Calculated properties

Task: estimate the r²SCAN result for Sr2Pd6AlAs (space group R-3m).
Answer: ρλ along the worst axis 381 ×10⁻¹⁶ Ω m²

Task: estimate the r²SCAN result for Sc2WIr5B2 (space group P4/mbm).
Answer: ρλ along the worst axis 41.7 ×10⁻¹⁶ Ω m²

Q: What does r²SCAN give for Hf2Ru5InB2 (space group P4/mbm)?
A: The ρλ along the worst axis is 21.4 ×10⁻¹⁶ Ω m².

Q: What does r²SCAN+rVV10 give for Hg2ReF6 (space group P-31m)?
A: The ρλ along the worst axis is 114 ×10⁻¹⁶ Ω m².

Task: estimate the r²SCAN result for PdRhTeO6 (space group P-31c).
Answer: ρλ along the worst axis 174 ×10⁻¹⁶ Ω m²

Task: estimate the r²SCAN result for La3Ir2Zn3 (space group Cmcm).
Answer: ρλ along the worst axis 33.1 ×10⁻¹⁶ Ω m²

Task: estimate the r²SCAN result for La3MgAg4 (space group P4/mmm).
Answer: ρλ along the worst axis 18.1 ×10⁻¹⁶ Ω m² and spin polarisation of the current -2 %

Q: What does r²SCAN give for La2Pd3Si (space group Fmmm)?
A: The ρλ along the worst axis is 38.2 ×10⁻¹⁶ Ω m².

Task: estimate the r²SCAN result for ordered W0.3125Mo0.6875 (space group Pm).
Answer: ρλ along the worst axis 9.03 ×10⁻¹⁶ Ω m²

Q: What does r²SCAN give for Mn2Pd8Pt (space group C2/m)?
A: The ρλ along the worst axis is 16.0 ×10⁻¹⁶ Ω m².

Q: What does r²SCAN+rVV10 give for La2MgBi (space group P4/mmm)?
A: The ρλ along the worst axis is 79.4 ×10⁻¹⁶ Ω m².

Q: What does r²SCAN give for LaMg2Al2 (space group I4/mmm)?
A: The ρλ along the worst axis is 28.9 ×10⁻¹⁶ Ω m².